Calculated properties

[PBE0-D3(BJ)//ωB97X-D3(BJ)] gas-phase electron-impact dissociative ionization SiClBrI + e⁻ → Cl⁺ + SiBrI + 2e⁻ (remark: not checked against measurements): minimum energy thermochemically required for the reaction at 0 K = 16.03 eV
[ωB97X-D3(BJ)] reactant complex of the gas-phase addition Nb((CH3)3CN)(N(CH3)2)3 + HCl → Nb((CH3)3CNH)(N(CH3)2)3Cl, singlet: molar entropy at 298 K and 1 bar referenced to the isolated reactants = -123.2 J/(mol K), overall charge on the first reactant's atoms by Hirshfeld (stockholder) partitioning = 0.11 e
[r²SCAN on r²SCAN+rVV10 geometries] amorphous HfO2 with 6.7 OH groups/nm², reacted Zr(NMe2)4 (turned into C8H25N4Zr (with H from the slab, on Hf and O)), coverage 0.84 per nm² (remark: one small patch, and a learned potential made the glass; other products may be lower): adsorbate-induced vacuum level shift relative to the adsorbate-free surface = -0.56 eV
[ωB97X-D3(BJ)] gaseous AlMe(OH2)⁻, doublet, in loosely held pieces, anion of: aqua(methyl)aluminium (remark: more diffuse functions might bind the anion more; the ion is at best metastable): zero-point energy = 1.548 eV, lowest harmonic frequency = 34 cm⁻¹, maximum harmonic wavenumber ν̃_max = 3789 cm⁻¹
[RPBE on r²SCAN+rVV10 geometries] one Mo adatom on free-standing monolayer 1H-MoS2 carrying a columnar O double substitution of S (remark: the same calculation in r2SCAN+rVV10 missed its lab check): E_bind at the most favourable binding site, free-atom reference, positive when bound = 2.38 eV, ETS − E_free atom for penetration through the sheet = 1.32 eV, lowest-energy-site energy with respect to an adatom on the pristine monolayer = -1.56 eV, transition-state energy for passing through the sheet, relative to an adatom on the pristine sheet = 2.14 eV
[r²SCAN+rVV10//rev-vdW-DF2] CHNH adsorbed on Ni/Si-terminated NiSi(010) (axes b < a < c) (remark: the same calculation in rev-vdW-DF2 missed its lab check): formation energy relative to CH4(g), NH3(g) and H2(g) = 0.71 eV
[DFT (PBEsol)] P42/nmc-phase ZrO2 whose cation sites are 6.25% Gd and whose O sites are 1.56% vacant, the vacancies compensating the dopant, clamped to the polar phase's (111) plane at -3% biaxial strain, in its own lowest orientation, one quasi-random Zr30Gd2O63 cell (remark: the same calculation in r2SCAN+rVV10 missed its lab check; the tetragonal cell is distorted, and is tetragonal only on average): energy relative to the antipolar Pbca film = -44.5 meV per formula unit
[DFT (PBEsol)] rhombohedral ZrTi2Ni9 (R-3m), r2SCAN structure: mean Fermi velocity vF = 3.65 ×10⁵ m/s